Computed values

Formula  System  Method  Remark  Base-10 logarithm of the per-site net rate in s⁻¹ at 150 °C, assuming no competing reactions  Base-10 logarithm of the per-site net rate in s⁻¹ at 250 °C, assuming no competing reactions  Base-10 logarithm of the per-site net rate in s⁻¹ at 350 °C, assuming no competing reactions
amorphous SiO2 with 4.1 OH per nm²  reaction [C4H9O3P]H* + Ru(EtCp)(dmpd) → [C4H9O3P]Ru(EtCp)* + Hdmpd (Ru(EtCp)(dmpd) = (2,4-dimethylpentadienyl)(ethylcyclopentadienyl)ruthenium) at a full inhibitor layer of butylphosphonic acid (bound by BuPO3H2 + OH* → PC4H10O3* + H2O; 3.4 per nm²), 1.45 nm² cell, gas at 10 Pa  transition-state theory on rev-vdW-DF2//r2SCAN+rVV10  not checked against measurements; a higher saddle may lie on the way; an unconfirmed saddle; one patch of a glass that a learned potential made; the product can fall back, so it assumes a further step that takes 1 s; the separated products may be too high; the slab has a lower form; with estimated vibrations  -13.3  -11.9  -10.4